LaOs2Ga2C (P4/mmm) by PET-OMAD-S (machine-learned potential) -> shear modulus (VRH average) 87.57 GPa, Young's modulus (Voigt–Reuss–Hill average) 222.9 GPa, C11 350.8 GPa, C12 114.9 GPa, C13 82.30 GPa, C33 241.8 GPa
HfSTe (F-43m) by PBEsol -> shear modulus (VRH average) 19.34 GPa, Young's modulus (Voigt–Reuss–Hill average) 49.81 GPa, C11 61.55 GPa, C12 27.87 GPa, C44 21.21 GPa, Poisson's ratio (Voigt–Reuss–Hill average) 0.288
La2Rh3Cd (R-3m) by PET-MAD-S 1.6 (machine-learned potential) -> shear modulus (VRH average) 32.17 GPa, Young's modulus (Voigt–Reuss–Hill average) 87.46 GPa, C11 147.9 GPa, C12 47.89 GPa, C13 97.98 GPa, C33 199.9 GPa
Cs2CuSbCl6 (Fm-3m) by PBEsol -> shear modulus (VRH average) 12.13 GPa, Young's modulus (Voigt–Reuss–Hill average) 32.77 GPa, Poisson's ratio (Voigt–Reuss–Hill average) 0.351, polycrystalline longitudinal elastic wave velocity v_l 3.597 km s⁻¹, transverse acoustic velocity v_T in polycrystalline form 1.725 km s⁻¹
Cu2InGaSe4 (I-4) by SOGGA -> shear modulus (VRH average) 10.70 GPa, Young's modulus (Voigt–Reuss–Hill average) 28.18 GPa, C11 45.45 GPa, C12 37.44 GPa, C13 12.00 GPa
InRhF6 (R-3) by PET-MAD-S 1.6 (machine-learned potential) -> shear modulus (VRH average) 27.36 GPa, Young's modulus (Voigt–Reuss–Hill average) 68.35 GPa, C11 70.83 GPa, C12 14.76 GPa, C13 41.83 GPa, C33 93.34 GPa
Fe2PtAl3 (P4/mmm) by PET-OMat-S (machine-learned potential) -> shear modulus (VRH average) 89.07 GPa, Young's modulus (Voigt–Reuss–Hill average) 228.5 GPa, C11 241.8 GPa, C12 151.3 GPa, C13 123.8 GPa, C33 295.9 GPa
Mg2Sb2O7 (P-1) by SevenNet-0+D3(BJ) (machine-learned potential) (remark: doubtful) -> shear modulus (VRH average) 49.76 GPa, Young's modulus (Voigt–Reuss–Hill average) 128.5 GPa, highest Γ-point phonon frequency of the simulation cell 823.1 cm⁻¹, Poisson's ratio (Voigt–Reuss–Hill average) 0.291, polycrystalline longitudinal elastic wave velocity v_l 5.869 km s⁻¹, transverse acoustic velocity v_T in polycrystalline form 3.184 km s⁻¹